Q: What does r2SCAN meta-GGA give for an In atom (bonded to 5 O; 2.69 Å from the defect) at interstitial H (charge +1; as a hydroxyl; nearest metals In at 2.5 Å, In at 2.7 Å, In at 2.7 Å, Zn at 2.7 Å and Ga at 2.7 Å) in amorphous phase of InGaZnO₄ (3 K/ps quench) (remark: such values missed their lab check, which had only other elements; a learned potential made the glass)?
A: The ¹¹⁵In NQCC (C_Q) is 369 MHz and the asymmetry ηQ of the quadrupole coupling tensor is 0.80.

Q: What does r2SCAN meta-GGA give for an In atom (bonded to 6 O; 2.89 Å from the defect) at interstitial H (charge -1; as a hydroxyl; nearest metals Ga at 2.5 Å, Ga at 2.6 Å, In at 2.7 Å, In at 2.7 Å and In at 2.8 Å) in a-In–Ga–Zn–O with cation ratio In:Ga:Zn = 2:1:1 (remark: such values missed their lab check, which had only other elements; a learned potential made the glass; metals trap two of the electrons, and in HSE06 such forms are almost never as stable as charge +1; includes a lasting rearrangement of the glass)?
A: The ¹¹⁵In NQCC (C_Q) is 206 MHz and the asymmetry ηQ of the quadrupole coupling tensor is 0.87.